First-principles data

rev-vdW-DF2 run on Ta-for-N substitution at one site 2.1 Å below the TiN(100) surface, Ta relaxes off the site (remark: metastable, as a structure with a displaced host atom lies over 1 eV lower) finished: Ta z-coordinate relative to the top atoms of the clean slab (positive towards vacuum) = -2.52 Å, Ta offset from the lattice site = 0.83 Å, r(Ta–nearest Ti) = 2.23 Å, r(Ta–nearest N) = 2.30 Å, Bader charge on Ta = -0.14 e, largest host-lattice atomic displacement u_max = 0.55 Å